DFT results

At the rev-vdW-DF2 level, the band of the O-H stretch of OH bonded to Si (2 modes per cell) at the reacting site before the step O-H* + SiMe3(OEt) → O-SiMe2(OEt)* + CH4 on amorphous SiO$_2$ with a surface OH density of 4.1 nm⁻² (cell area 1.5 nm²) (remark: such values missed their lab check in r2SCAN+rVV10; one small patch, and a learned potential made the glass) shows an intensity-weighted average harmonic wavenumber of 3716 cm^-1.